formula  symmetry  theory  ⟨q_Bader⟩(Ba) [e]  ⟨q_Bader⟩(Ir) [e]  ⟨q_Bader⟩(In) [e]  ⟨q_Bader⟩(N) [e]
Ba2IrInN  P4/mmm  r2SCAN+rVV10  1.18  -0.27  -0.84  -1.24